First-principles data

compound, symmetry, case, theory, remark, result, experimental value
CuCo3Ti4, "Pmmm, #47", -, EAM (force field), -, bulk modulus 125 GPa, -
MoW2S3Se3, "Cm, #8", -, HSE06+D3(BJ), -, computed band gap 1.48 eV, -
MoWTaAs3, "R3, #146", -, PBEsol+SOC, -, density of states within about 0.2 eV of the Fermi level 0.583 states/eV per atom, -
B4PAsSb2, "Amm2, #38", "+1.5% biaxial strain in the (010) plane, other dimensions held", DFT-r2SCAN, -, "energy relative to the unstrained cell 6.812 meV/atom; mean in-plane stress, positive in tension 4.698 GPa", -
MgSc2HfO6, R3, -, DFT-PBEsol, without LO-TO splitting, highest zone-center phonon frequency 663 cm-1, -
6H-PbI2, P3m1, -, DD-r²SCANH, -, computed band gap 3.49 eV, PbI2 (P-3m1): band gap = 2.6 eV (300 K)
C2BrNO, "P-1, #2", at 1.5 GPa, HSE06+D3, -, change in volume -15.32 %, -
HgRb2SiSe4, "I-42m, #121", on the lattice of K2HgSiSe4, DFT-PBEsol, -, lowest optical phonon at the zone centre (negative if imaginary) 36.75 cm⁻¹, -
NbTi, "Fd-3m, #227", -, MACE-MPA-0 (machine-learned potential), -, formation energy 0.02 eV/atom, -
RhKSe2, "P-3m1, #164", -, MACE-MPA-0 (machine-learned potential), -, bulk modulus 47 GPa, -
In2AuPd, "Immm, #71", -, DFT-PBEsol, -, lattice constant a 4.686 Å; lattice constant b 4.695 Å; lattice constant c 6.652 Å; density 12.10 g/cm³; mean distance to the nearest neighbour 2.873 Å; mean distance from Au to its 8 nearest neighbours 2.875 Å, -
SnCoLa3, "Pm-3m, #221", +1.6% biaxial strain in the (111) plane, SevenNet-l3i5 (machine-learned potential), -, lowest optical phonon at the zone centre (negative if imaginary) 35.87 cm⁻¹, -